Simulation summary

According to r²SCAN+rVV10, an isolated W adatom on Cu(111) with 25% In in the top layer (remark: the adatom is metastable, as it's lower once it enters or rearranges the surface; functionals disagree on its spin; the added element's arrangement is assumed) has a minimum adatom–Cu distance in the ground-state adsorption geometry of 2.48 Å, a vertical distance above the outermost atom of the clean surface, at the minimum-energy site of 1.11 Å, a Bader charge at the most stable site of 0.16 e and an abs(m_s) of the adatom from Hirshfeld partitioning, lowest-energy adsorption site of 2.66 μ_B.